Simulation summary

Q: What does r²SCAN+rVV10 give for amorphous Ti75La25 oxide (remark: a learned potential made the glass)?
A: The harmonic vibrational heat capacity per unit mass at 100 K is 0.211 J g⁻¹ K⁻¹, the harmonic vibrational heat capacity per unit mass at 150 K is 0.326 J g⁻¹ K⁻¹, the harmonic vibrational heat capacity per unit mass at 200 K is 0.416 J g⁻¹ K⁻¹, the harmonic vibrational heat capacity per unit mass at 250 K is 0.484 J g⁻¹ K⁻¹, the harmonic vibrational heat capacity per unit mass at 300 K is 0.533 J g⁻¹ K⁻¹ and the harmonic vibrational heat capacity per unit mass at 400 K is 0.597 J g⁻¹ K⁻¹.

Task: estimate the r²SCAN+rVV10 result for a-Hf₀.₆₄Al₀.₃₆O₁.₃₀₁N₀.₃₄₆ (remark: a learned potential made the glass).
Answer: harmonic vibrational heat capacity per unit mass at 500 K 0.384 J g⁻¹ K⁻¹ and harmonic vibrational heat capacity per unit mass at 600 K 0.399 J g⁻¹ K⁻¹

Q: What does DFT-r2SCAN give for Fe₇₄Zr₁₂Si₁₄ metallic glass (at.%) (remark: a learned potential made the glass)?
A: The harmonic vibrational heat capacity per unit mass at 500 K is 0.429 J g⁻¹ K⁻¹ and the harmonic vibrational heat capacity per unit mass at 600 K is 0.433 J g⁻¹ K⁻¹.

Task: estimate the DFT-r2SCAN result for amorphous Fe59B32Cr9 (remark: a learned potential made the glass).
Answer: harmonic vibrational heat capacity per unit mass at 100 K 0.221 J g⁻¹ K⁻¹, harmonic vibrational heat capacity per unit mass at 150 K 0.334 J g⁻¹ K⁻¹, harmonic vibrational heat capacity per unit mass at 200 K 0.408 J g⁻¹ K⁻¹, harmonic vibrational heat capacity per unit mass at 250 K 0.459 J g⁻¹ K⁻¹, harmonic vibrational heat capacity per unit mass at 300 K 0.493 J g⁻¹ K⁻¹ and harmonic vibrational heat capacity per unit mass at 400 K 0.535 J g⁻¹ K⁻¹

Q: What does r²SCAN+rVV10 give for amorphous Hf69Al18Ti13 oxide (remark: a learned potential made the glass)?
A: The harmonic vibrational heat capacity per unit mass at 500 K is 0.387 J g⁻¹ K⁻¹ and the harmonic vibrational heat capacity per unit mass at 600 K is 0.402 J g⁻¹ K⁻¹.

Task: estimate the r²SCAN+rVV10 result for amorphous Si92H8 at 2.414 g/cm³ (remark: a learned potential made the glass).
Answer: harmonic vibrational heat capacity per unit mass at 500 K 0.856 J g⁻¹ K⁻¹ and harmonic vibrational heat capacity per unit mass at 600 K 0.882 J g⁻¹ K⁻¹

Task: estimate the r²SCAN+rVV10 result for amorphous Si53Al47 oxynitride with 50% N (remark: a learned potential made the glass).
Answer: harmonic vibrational heat capacity per unit mass at 100 K 0.201 J g⁻¹ K⁻¹, harmonic vibrational heat capacity per unit mass at 150 K 0.363 J g⁻¹ K⁻¹, harmonic vibrational heat capacity per unit mass at 200 K 0.508 J g⁻¹ K⁻¹, harmonic vibrational heat capacity per unit mass at 250 K 0.632 J g⁻¹ K⁻¹, harmonic vibrational heat capacity per unit mass at 300 K 0.735 J g⁻¹ K⁻¹ and harmonic vibrational heat capacity per unit mass at 400 K 0.885 J g⁻¹ K⁻¹

Q: What does r²SCAN+rVV10 give for a-B₀.₄₇Al₀.₃₃Si₀.₂O₀.₇₁₈N₀.₅₈₈ (remark: a learned potential made the glass)?
A: The harmonic vibrational heat capacity per unit mass at 500 K is 1.10 J g⁻¹ K⁻¹ and the harmonic vibrational heat capacity per unit mass at 600 K is 1.18 J g⁻¹ K⁻¹.

Q: What does r²SCAN+rVV10 give for a-Si₀.₇₂Mg₀.₂₈O₀.₈₆N₀.₅₇₃ (remark: a learned potential made the glass)?
A: The harmonic vibrational heat capacity per unit mass at 500 K is 0.993 J g⁻¹ K⁻¹ and the harmonic vibrational heat capacity per unit mass at 600 K is 1.06 J g⁻¹ K⁻¹.

Q: What does r²SCAN+rVV10 give for a-Al₀.₅₆Lu₀.₃₃Si₀.₁₁O₀.₆₂₂N₀.₆₂₂ (remark: a learned potential made the glass)?
A: The harmonic vibrational heat capacity per unit mass at 500 K is 0.503 J g⁻¹ K⁻¹ and the harmonic vibrational heat capacity per unit mass at 600 K is 0.527 J g⁻¹ K⁻¹.

Q: What does DFT-r2SCAN give for Co₈₁Zr₁₉ metallic glass (at.%) (remark: a learned potential made the glass)?
A: The harmonic vibrational heat capacity per unit mass at 100 K is 0.231 J g⁻¹ K⁻¹, the harmonic vibrational heat capacity per unit mass at 150 K is 0.299 J g⁻¹ K⁻¹, the harmonic vibrational heat capacity per unit mass at 200 K is 0.331 J g⁻¹ K⁻¹, the harmonic vibrational heat capacity per unit mass at 250 K is 0.348 J g⁻¹ K⁻¹, the harmonic vibrational heat capacity per unit mass at 300 K is 0.358 J g⁻¹ K⁻¹ and the harmonic vibrational heat capacity per unit mass at 400 K is 0.369 J g⁻¹ K⁻¹.

Q: What does r²SCAN+rVV10 give for a-(Nb₂O₅)₀.₂₁₂(SiO₂)₀.₀₈₅(TeO₂)₀.₇₀₃ (remark: a learned potential made the glass)?
A: The harmonic vibrational heat capacity per unit mass at 100 K is 0.191 J g⁻¹ K⁻¹, the harmonic vibrational heat capacity per unit mass at 150 K is 0.273 J g⁻¹ K⁻¹, the harmonic vibrational heat capacity per unit mass at 200 K is 0.335 J g⁻¹ K⁻¹, the harmonic vibrational heat capacity per unit mass at 250 K is 0.381 J g⁻¹ K⁻¹, the harmonic vibrational heat capacity per unit mass at 300 K is 0.416 J g⁻¹ K⁻¹ and the harmonic vibrational heat capacity per unit mass at 400 K is 0.462 J g⁻¹ K⁻¹.

Q: What does r²SCAN+rVV10 give for a-Ge₄₀As₂₆Se₃₄ (at.%) (remark: a learned potential made the glass)?
A: The harmonic vibrational heat capacity per unit mass at 500 K is 0.324 J g⁻¹ K⁻¹ and the harmonic vibrational heat capacity per unit mass at 600 K is 0.326 J g⁻¹ K⁻¹.

Q: What does r²SCAN+rVV10 give for a-(SiO₂)₀.₆₈₃(La₂O₃)₀.₂₂(TiO₂)₀.₀₉₈ (remark: a learned potential made the glass)?
A: The harmonic vibrational heat capacity per unit mass at 500 K is 0.599 J g⁻¹ K⁻¹ and the harmonic vibrational heat capacity per unit mass at 600 K is 0.628 J g⁻¹ K⁻¹.

Q: What does r²SCAN+rVV10 give for a-As₂₃Sb₃₄Se₄₃ (at.%) (remark: a learned potential made the glass)?
A: The harmonic vibrational heat capacity per unit mass at 500 K is 0.266 J g⁻¹ K⁻¹ and the harmonic vibrational heat capacity per unit mass at 600 K is 0.267 J g⁻¹ K⁻¹.

Q: What does r²SCAN+rVV10 give for a-(Al₂O₃)₀.₆₄(La₂O₃)₀.₁₈(Y₂O₃)₀.₁₈ (remark: a learned potential made the glass)?
A: The harmonic vibrational heat capacity per unit mass at 500 K is 0.657 J g⁻¹ K⁻¹ and the harmonic vibrational heat capacity per unit mass at 600 K is 0.684 J g⁻¹ K⁻¹.